DFT results

- HfO2 in Pca21, Ti on Hf's site next to interstitial H, charge 0, spin 1/2, about C1 symmetry, nucleus: Ti with 7 O at 2.08 to 2.34 Å and 1 H at 2.30 Å, part of the defect and with the most spin: PBEsol on HSE06 geometries (remark: the electron may be partly the host's own) spin-up minus spin-down electron count in the atom's Voronoi cell 0.849 electrons
- layered hexagonal (held flat) AlN with Be on 25% of the cation sites and Si on 25% of the cation sites, stress-free, one quasi-random Al24Be12Si12N48 cell: DFT (LDA) (remark: not checked against measurements) a-axis lattice constant 3.137 angstrom, lattice constant c 4.144 angstrom
- amorphous In-Ga oxide (In:Ga = 1:5), 60 Ga atoms, defect-free, quenched sample 7: DFT-r2SCAN (remark: such values missed their lab check; a learned potential made the glass) overall mean magnitude of the ⁷¹Ga NMR quadrupolar coupling C_Q 16.9 MHz, mean absolute value of C_Q (eQV_zz/h) for ⁷¹Ga in the 26 GaO4 units 18.1 MHz, mean absolute value of C_Q (eQV_zz/h) for ⁷¹Ga in the 29 GaO5 units 16.2 MHz, mean absolute value of C_Q (eQV_zz/h) for ⁷¹Ga in the 5 GaO6 units 14.6 MHz
- CH3CH2O on Ir(111) with 1.9 hfac nm⁻² preadsorbed, 1.61 nm² cell, hfac: hexafluoroacetylacetonate: optB88-vdW//rev-vdW-DF2 (remark: the same calculation in rev-vdW-DF2 missed its lab check on clean surfaces) ΔE_form with CH4, H2O and H2 gases as the energy reference 1.42 eV
- proton-transfer transition state of the gas-phase ligand exchange Ga(CH3)3 + CH3C(O)OH → Ga(CH3C(O)O)(CH3)2 + CH4, singlet pathway: ωB97X-D3(BJ) forming H–C bond length 1.43 angstrom, Mayer bond order of the developing hydrogen–carbon bond 0.46
- ZrN in Fm-3m, one P atom captured by the N monovacancy, P neighboring 6 Zr, incl. N vacancy formation, μ_P from PH3 with H2 as product, μ_N from pure N: PBEsol on rescaled r²SCAN geometries (remark: not checked against measurements) solution energy without ZPE correction 3.38 eV, energy of solution corrected for zero-point vibrations using r2SCAN frequencies 3.23 eV
- otherwise clean GaAs(001) with the β2(2×4) reconstruction, reaction SH* → S* + H* (decomposition of an adsorbed fragment; the group's H moves to a surface As atom that is three or more bonds from its site, and its S atom bonds to a surface Ga atom that is two bonds from its site) at a threefold atom at the trench's edge and the dimer atom that it bears (Ga-SH and As-H), A = 2.55 nm² per surface cell: HSE06-D3(BJ)//r²SCAN+rVV10 (remark: r2SCAN+rVV10 missed its lab check on barriers) barrier height 0.94 eV, reverse reaction barrier 0.23 eV
- otherwise uncovered (10-10) surface of GaN, reaction Ga(CH3)3(g) + NH2* → NH(Ga(CH3)2)* + CH4(g) (exchange with a surface group; the two bonds swap partners) at a surface Ga atom, H* on an N next to the site, 1.32 nm² cell: RPBE//r²SCAN+rVV10 (remark: not checked against measurements; a higher saddle may lie on the way; the saddle covers only a later part of the step; the saddle covers only part of the step) reverse barrier from the adsorbed products 0.47 eV
- hydroxylated hexagonal La2O3(0001), with 10.0 OH per nm², C atom (in CHO2; bonded to H and 2 O) of reacted HCOOH (split into CHO2 (on La) and H (on O)), coverage 0.83 per nm²: r²SCAN on r²SCAN+rVV10 geometries (remark: one of several forms of this termination; the surface is metastable, as it has a lower form; other products may be lower) ground-state Bader charge of C 1.67 e
- Ba-doped antipolar orthorhombic Pbca Hf0.5Zr0.5O2 with 3.12% Ba on the cation sites and 1.56% charge-compensating O vacancies on the O sites, film constrained in plane to the (001) net of the polar phase, biaxially strained by -3%, own lowest-energy orientation, alloy modeled by one Zr16Hf15BaO63 SQS: r²SCAN+rVV10 effective number of nearest neighbors of O 3.3, mean O bond length 2.130 angstrom
- ZnTe, oxygen interstitial, at the lowest point of the migration energy curve: DFT-PBEsol (remark: not checked against measurements) triply degenerate eigenvalue of the elastic dipole tensor (q = -2, E_F = E_v, > 0 for dilatation of the crystal) 1.7 eV
- surface reaction AlH(CH3)2* → AlH(CH3)* + CH3* on NiAl(110) (Al/Ni termination) precovered with 1.2 iPr-dad/nm², 1.64 nm² cell, iPr-dad: 1,4-diisopropyl-1,4-diazabutadiene: RPBE//rev-vdW-DF2 (remark: the clean surface's cell may differ in width) change in transition-state energy from the clean surface, with both energies relative to the gas 0.63 eV
- h-BN in P63/mmc, Al on B's site next to Be on B's site, at the measured lattice, charge 0, spin 1/2, about C1 symmetry, nucleus: Al with 4 N at 1.75 to 2.03 Å, part of the defect, 1.79 Å from the atom with the most spin: r²SCAN on HSE06 geometries spin-up minus spin-down electron count in the atom's Voronoi cell 0.006 electrons
- Mo3Si in Pm-3n, Br trapped at a vacancy of Mo: RPBE on rescaled r²SCAN geometries (remark: not checked against measurements; the small cell strains the interstitial, raising its energy) log10 of the vacancy concentration per host atom required to trap 50% of the Br at 100 °C -93.1, log10 of the vacancy concentration per host atom required to trap 50% of the Br at 400 °C -52.0, log10 of the vacancy concentration per host atom required to trap 50% of the Br at 800 °C -32.9
- α-quartz SiO2, magnesium–potassium defect pair (Mg_Si–K_i), charge 0, spin 1/2, about C1 symmetry, nucleus: Si with 4 O at 1.59 to 1.66 Å, 3.65 Å from the atom with the most spin: r²SCAN on HSE06 geometries (remark: HSE06, which gave the structure, may spread the hole too far; the isotropic part lacks core polarization) Si-29 contact hyperfine constant 7.41 MHz, anisotropic HF interaction constant b for ²⁹Si (defined by A∥ = a + 2b) -1.93 MHz
- bare W(110) slab, surface W atom (bonded to 10 W, and to Si and I of the adsorbate; 0.1 Å above the adsorbate-free surface's top heavy atom; one of 2 alike) beside reacted SiI4 (split into Si (on W) and 4 × I (on W)), adsorbate coverage of 0.88 per nm²: RPBE ΔSCF on r²SCAN+rVV10 geometries (remark: its lab check passed, but had no case like this; other products may be lower) BE(W 4f7/2) relative to the Fermi edge with single-line experimental calibration 31.21 eV, E_B(W 4f7/2) − E_B(substrate W 4f7/2) -0.18 eV